DFT results

We ran LDA + Landauer transport on Co_Ru substitution at the Σ3 (111)[11̄0] STGB in CsCl-type RuAl (solute coverage of 6.49 nm⁻²) (remark: the same calculation in r2SCAN missed its lab check on pure metals' clean boundaries; the functionals differ widely on the added resistance; what a magnetic solute adds depends strongly on the functional; the functionals differ on the solute's moment; may not be converged; its magnetic state is unsure) and found that its RA of the spin-up channel alone is 1.90 fΩ m² and its spin-down resistance-area product is 1.90 fΩ m².
We ran PBEsol + Landauer transport on the hcp Ru (101̄2)[12̄10] symmetrical tilt grain boundary containing Mn (solute in place of Ru, solute density per area 2.92 nm⁻²) (remark: the same calculation in r2SCAN missed its lab check on pure metals' clean boundaries; what a magnetic solute adds depends strongly on the functional; the functionals differ on the solute's moment; may not be converged) and found that its RA of the spin-up channel alone is 1.03 fΩ m² and its spin-down resistance-area product is 1.03 fΩ m².
When Mn in fcc Cu (at the Σ3 (111)[11̄0] coherent twin STGB) (solute in place of Cu, solute density per area 1.51 nm⁻²) is calculated with LDA + Landauer transport (remark: the same calculation in r2SCAN missed its lab check on pure metals' clean boundaries; the solute hardly binds there; the solute's site lies off the boundary plane; what a magnetic solute adds depends strongly on the functional; may not be converged), the RA of the spin-up channel alone is 0.0917 fΩ m² and the spin-down resistance-area product is 0.391 fΩ m².
When the fcc Rh Σ7(321)[1̄11] symmetric tilt GB with Co solute (solute in place of Rh, solute density per area 1.23 nm⁻²) is calculated with PBEsol + Landauer transport (remark: the same calculation in r2SCAN missed its lab check on pure metals' clean boundaries; what a magnetic solute adds depends strongly on the functional; may not be converged), the RA of the spin-up channel alone is 0.983 fΩ m² and the spin-down resistance-area product is 1.04 fΩ m².
We ran LDA + Landauer transport on Mn_Al substitution at the Σ3 (111)[11̄0] STGB in CsCl-type NiAl (solute coverage of 1.76 nm⁻²) (remark: the same calculation in r2SCAN missed its lab check on pure metals' clean boundaries; what a magnetic solute adds depends strongly on the functional; may not be converged) and found that its RA of the spin-up channel alone is 1.42 fΩ m² and its spin-down resistance-area product is 1.96 fΩ m².